[r2SCAN] TaWCo6 (P-6m2, hexagonal), (11-20) in-plane biaxial strain of +1.5%: DOS near E_F (about ±0.2 eV) = 0.927 states/eV per atom